DFT results

An O atom (in O2; bonded to O, and to Si of the surface) of reacted O2 (turned into CH3O2 (with CH3 from the slab, on Si)) on α-cristobalite SiO2(101) with 2.4 OSiMe3 and 2.4 OH per nm² (coverage 0.61 per nm²) was studied in r2SCAN ΔSCF on r2SCAN+rVV10 geometries (remark: not checked against measurements; one of several forms of this termination; other products may be lower; less sure, as electrons probably drifted into a level that the hole pulls down), where its O 1s binding energy shift relative to O bonded to 2 H in gas-phase H2O equals -1.95 eV and its O 1s final-state shift (screening part only) vs. O bonded to 2 H in H2O(g) equals -3.03 eV.
gaseous TaO2F (name: fluorodioxotantalum) was studied in CCSD(T)//ωB97X-D3(BJ) (remark: not checked against measurements), where its ionization energy without geometry relaxation equals 10.91 eV, its ionization energy (adiabatic) equals 10.61 eV, its VEA equals 2.55 eV, its adiabatic electron affinity (AEA) equals 2.69 eV and its E(neutral) − E(anion) at the anion's equilibrium geometry equals 2.82 eV.
Within BEEF-vdW + harmonic transition-state theory on rescaled rev-vdW-DF2 geometries and vibrations, H diffusing outward at the Rh(111) surface (1.8 H/nm², most stable site at depth 2.15–4.3 Å → most stable subsurface site at depth ≤ 2.15 Å, no tunneling correction) is found to have a decadic logarithm of the 200 °C rate coefficient in s⁻¹ of 7.3, a decadic logarithm of the 300 °C rate coefficient in s⁻¹ of 8.2 and a decadic logarithm of the 400 °C rate coefficient in s⁻¹ of 8.9.
a single gas-phase pair of neutral Cd and Sb atoms (lowest state found, head-on (180° c.m. scattering), c.m. energies) was studied in scalar-relativistic Hartree-Fock (remark: not checked against measurements), where its distance of closest approach at 1 eV equals 2.447 angstrom, its distance of closest approach at 3 eV equals 2.176 angstrom, its distance of closest approach at 10 eV equals 1.837 angstrom, its distance of closest approach at 30 eV equals 1.540 angstrom, its distance of closest approach at 100 eV equals 1.245 angstrom and its distance of closest approach at 300 eV equals 0.993 angstrom.
O_i in HfN (space group Fm-3m) (most stable position, O coordination: 4 Hf + 4 N, O source: O2(g)) was studied in r2SCAN+rVV10 on rescaled r2SCAN geometries (remark: not checked against measurements), where its dissolution energy neglecting zero-point vibrations equals -0.87 eV and its E_sol incl. r2SCAN ZPE equals -0.79 eV.
Within r2SCAN+rVV10 on r2SCAN geometries, an interstitial Rh atom in amorphous hydrogenated silicon carbonitride, a-SiCN:H, containing 39 at.% H (q = +2, midgap Fermi level, mean over the most stable site in each supercell) (remark: not checked against measurements; the glass is a bond-switching model; the glass settled further in some cells) is found to have a heat of solution relative to bulk Rh of 4.50 eV and a solution energy relative to an isolated Rh atom of -1.29 eV.
Within transition-state theory on r2SCAN+rVV10 (no better than guessing on published processes), the initial uptake of tricarbonyl(2,3-dimethylbutadiene)ruthenium with no inhibitor on bare Mo(110) vs. methylated amorphous SiO2 standing in for SiOCH, σ(Si-CH3) = 2.8 nm⁻², σ(OH) = 1.4 nm⁻² (precursor partial pressure 10 Pa) (remark: this method missed its lab check on sticking probabilities; first steps on ideal surfaces, not a film's selectivity; one patch of a glass that a learned potential made; the limits are for a further step that takes 1 s or no time; the slab may have a lower form; this approach missed its lab check on selectivity; uptake on Mo(110) may be too high; uptake on SiOCH may be too low) is found to have a lower bound on log10 of the ratio of uptake rates, Mo(110) to SiOCH, at 250 °C of 12.0, a lower bound on log10 of the ratio of uptake rates, Mo(110) to SiOCH, at 350 °C of 11.1, an upper bound on log10 of the uptake-rate ratio, Mo(110) to SiOCH, at 250 °C of 13.6 and an upper bound on log10 of the uptake-rate ratio, Mo(110) to SiOCH, at 350 °C of 13.7.
Within PBEsol on HSE06 geometries, the model's 3 O atoms bonded to two Al in the amorphous Al2O3 in a stack of a-HfO2 on a-Al2O3 (remark: atoms' shifts narrowly missed their lab check; one small model of the interface; the band offset between the layers probably has the wrong sign) is found to have an average initial-state oxygen 1s core-level binding energy shift with respect to the mean line position within the amorphous HfO2 of -0.78 eV, a minimum initial-state O 1s core-level shift relative to the mean line inside the amorphous HfO2 of -1.00 eV and a highest initial-state contribution to the oxygen 1s binding-energy shift relative to the mean line inside the a-HfO2 of -0.49 eV.
Sn_P in cubic BP was studied in DD-RSH-CAM (remark: a further charge may be stable; this method missed its lab check), where its highest stable charge state equals 0.00 e and its lowest value of q among the stable charge states equals -1 e.
Within transition-state theory on PBE0-D3(BJ)//ωB97M-V, the gas-phase reaction In(OEt) → InH + MeCHO (remark: not checked against measurements; the saddle lies below the separated products) is found to have a log10 k∞ (s⁻¹) at 200 °C of -1.0, a log10 k∞ (s⁻¹) at 300 °C of 1.8 and a log10 k∞ (s⁻¹) at 400 °C of 3.7.
Within r2SCAN-D4//PBE0-D3(BJ), the gas-phase reaction Ru(dmbd)(CO)3 → Ru(dmbd)(CO)2 + CO (dmbd: 2,3-dimethylbutadiene) (remark: the same calculation in ωB97M-V missed its lab check) is found to have a molar reaction enthalpy at 298 K of 186.3 kJ/mol.
the gas-phase dissociative ionization e⁻ + MoCpBr → MoBr + Cp⁺ + 2 e⁻ was studied in CCSD(T)//ωB97X-D3(BJ) (remark: not checked against measurements; a large triples correction), where its 0 K thermochemical threshold energy equals 12.39 eV.
Within r2SCAN+rVV10//rev-vdW-DF2, CH2CCC_ads → CH2C_ads + C2_ads on the Ni/Si-terminated (111) face of NiSi (areal density of preadsorbed Si = 13.0 nm⁻²) (surface cell area 1.16 nm²) (remark: the same calculation in rev-vdW-DF2 missed its lab check on clean surfaces' barriers; the surface itself rearranges) is found to have a transition-state energy relative to the adsorbed reactant of 1.50 eV and an Ea,rev (from separately adsorbed products) of 1.25 eV.
Within r2SCAN-D4//ωB97X-D3(BJ), the exchange reaction VOCl3(g) + Si2H6(g) → VH(O)Cl2(g) + SiH3SiH2Cl(g) (remark: not checked against measurements) is found to have a ΔH of reaction at 298 K of 65.0 kJ/mol.
An In atom (bonded to 5 O; to 4 O without the defect; 3.75 Å from the defect) at an O vacancy holding one H (charge -1; as H on metal; the missing O was bonded to 1 In, 1 Ga and 1 Zn; nearest metals Zn at 1.6 Å, Ga at 2.1 Å, In at 2.7 Å, In at 3.6 Å and In at 3.7 Å) in amorphous InGaZnO4 of low density (5.24 g/cm³) was studied in r2SCAN (remark: such values missed their lab check, which had only other elements; a learned potential made the glass; metals trap two of the electrons, and in HSE06 such forms are almost never as stable as charge +1; includes a lasting rearrangement of the glass), where its ¹¹⁵In quadrupolar coupling constant C_Q equals -159 MHz and its electric-field-gradient (EFG) asymmetry η equals 0.36.
Within HSE06 + Boltzmann transport with a constant mean free path, NbIr3 (space group Pm-3m) (r2SCAN structure) (remark: the same calculation in r2SCAN missed its lab check) is found to have an ordinary Hall coefficient R0 in the weak-field limit at 295 K (negative for electron-like carriers) of 0.550 ×10⁻¹⁰ m³/C.